Computed values

gallium arsenide (GaAs), W incorporated on the Ga sublattice (WGa) by DD-RSH-CAM → ZPL position for hole capture by a center of charge 0 0.90 eV, structural relaxation energy after a defect of charge 0 captures a hole 0.22 eV, average phonon energy for hole capture in charge state 0 22 meV, Huang–Rhys factor S (lower bound, hole capture, q = 0) 10.2, classical hole capture barrier (q = 0) 0.52 eV, peak emission energy E_em for hole capture at charge 0 (if radiative) 0.68 eV
Ge-doped monoclinic ZrO2 (P21/c, 12.5% of cation sites) with the dopants successively filling adjacent cation planes perpendicular to the a axis of the polar phase, Zr28Ge4O64 supercell, cell shape and volume relaxed to zero stress by HSE06 on r²SCAN+rVV10 geometries (remark: not checked against measurements) → computed VBM–CBM gap (counting any defect levels) 4.72 eV
non-crystalline Ga2O3, O atom (bonded to 3 Ga; 2.39 Å from the defect) at interstitial H (charge -1; as H on metal; nearest metals Ga at 1.6 Å, Ga at 1.9 Å, Ga at 2.8 Å, Ga at 2.9 Å and Ga at 2.9 Å) by LAK on r²SCAN geometries (remark: such values missed their lab check; a learned potential made the glass; usually not the lowest form at this charge) → ¹⁷O quadrupole coupling constant (C_Q) 5.45 MHz
gas-phase oxidative addition RhCp + HCl → RhHCpCl by collision theory for hard spheres 5 Å across (remark: not checked against measurements; no saddle was found, and the real rate may be far lower; needs a change of spin, so may be far slower; may be far slower at low pressure) → singlet-channel upper bound on log₁₀[k_∞(100 °C)/(cm³ molecule⁻¹ s⁻¹)] -9.4, singlet-channel upper bound on log₁₀[k_∞(200 °C)/(cm³ molecule⁻¹ s⁻¹)] -9.3, singlet-channel upper bound on log₁₀[k_∞(300 °C)/(cm³ molecule⁻¹ s⁻¹)] -9.3, singlet-channel upper bound on log₁₀[k_∞(400 °C)/(cm³ molecule⁻¹ s⁻¹)] -9.3
α-cristobalite SiO2(101) with 4.9 single silanols per nm², reaction Ru(chd)(CO)3 → Ru(chd)(CO)2* + CO (neutral ligand's displacement; chd = 1,3-cyclohexadiene), 1.63 nm² cell by r²SCAN+rVV10 → new Ru-O bond length in the product 2.35 Å
Pt_5/ZrN(100) (clean surface), no reaction with the surface by DFT-PBEsol (remark: the same calculation in r2SCAN+rVV10 missed its lab check; a larger cell may hold a lower, longer shape) → energy of the heaped or upright form less the flat-lying form -0.52 eV
bixbyite In2O3 [Ia-3], interstitial N, charge 0, spin 1/2, about C1 symmetry, nucleus: In with 5 O at 2.12 to 2.24 Å and 1 N at 2.16 Å, 2.16 Å from the atom with the most spin by DFT-HSE06 (remark: the isotropic part lacks core polarization) → smallest-magnitude principal value of the ¹¹⁵In hyperfine tensor -37.7 MHz, intermediate-magnitude principal value of the ¹¹⁵In hyperfine tensor -55.8 MHz, ¹¹⁵In HFC tensor principal value of greatest magnitude -58.5 MHz
NH2 adsorbed on Ru(0001) precovered with 2.0 tmm per nm², 1.02 nm² cell, tmm: trimethylenemethane by rev-vdW-DF2 → net Bader charge of the adsorbate -0.35 e, adsorption-induced work function change -0.27 eV, highest harmonic vibrational frequency of the adsorbate 3403 cm^-1
dissociation of gas-phase GeH3Br⁺ into GeH3⁺ and Br by ωB97M-V//ωB97X-D3(BJ) (remark: not checked against measurements) → ΔE_diss(0 K) 1.17 eV
pair of neutral Ti and I atoms in vacuum, lowest-energy state found, with respect to the isolated atoms by scalar-relativistic CCSD(T) (remark: not checked against measurements; less sure, as one determinant describes the pair poorly) → E_int at R = 1.8 Å 5.726 eV, E_int at R = 2 Å 0.658 eV
hydroxylated monoclinic HfO2(-111), with 2.3 terminal OH and 2.3 bridging OH per nm², reaction O-Hf(C5H5)(NMe2)2* + O3 → O-Hf(C5H5)(NMe2)(NMeCH2-OOOH)* (oxidant's insertion; following O-H* + HfCp(NMe2)3 → O-Hf(C5H5)(NMe2)2* + HNMe2; the grafted Hf is bonded to two O of the surface), 1.31 nm² cell by r²SCAN+rVV10 (remark: not checked against measurements; an electron probably moves on adsorption; the surface has already gained unpaired spins) → E_ads before reaction (negative = bound) -1.42 eV
the reaction SiIOCH3* → CH3O* + SiI* on Si-terminated TaSi2(10-12) by r²SCAN+rVV10//rev-vdW-DF2 (remark: the same calculation in rev-vdW-DF2 missed its lab check; a pose with a barely broken bond is lower) → energy barrier for the surface reaction from the adsorbed initial state 0.04 eV